Simulation summary

DFT-PBE predicts that a trigonal Sn₂AuNi(11-20) slab (P-3m1, no. 164) (t_film = 8.4 Å) has a density of states within about 0.2 eV of the Fermi level of 0.725 states/eV per atom.